Simulation summary

r²SCAN run on BaRhCuSb2 (barium rhodium copper antimonide) in #129 finished: main component Vzz of the EFG tensor at Ba = 3.95 ×10²¹ V/m², η of the EFG at Ba = 0.00, magnitude of the Ba quadrupole coupling constant = 22.5 MHz, highest Ba NQR frequency = 11.3 MHz, main component Vzz of the EFG tensor at Rh = -5.52 ×10²¹ V/m², η of the EFG at Rh = 0.00
r²SCAN run on K2PdH2F8 in #14 finished: main component Vzz of the EFG tensor at K = -1.18 ×10²¹ V/m², η of the EFG at K = 0.37, magnitude of the K quadrupole coupling constant = 1.72 MHz, highest K NQR frequency = 0.880 MHz, main component Vzz of the EFG tensor at H = 3.19 ×10²¹ V/m², η of the EFG at H = 0.02
r²SCAN run on Rh2FeSi (rhodium iron silicide) in #123 finished: main component Vzz of the EFG tensor at Rh = 0.70 ×10²¹ V/m², η of the EFG at Rh = 0.00, main component Vzz of the EFG tensor at Fe = 3.17 ×10²¹ V/m², η of the EFG at Fe = 0.00, main component Vzz of the EFG tensor at Si = -1.96 ×10²¹ V/m², η of the EFG at Si = 0.00
r²SCAN run on Ba4AmO5 (barium americium oxide) in #79 finished: main component Vzz of the EFG tensor at Ba = -5.89 ×10²¹ V/m², η of the EFG at Ba = 0.75, magnitude of the Ba quadrupole coupling constant = 33.6 MHz, highest Ba NQR frequency = 18.3 MHz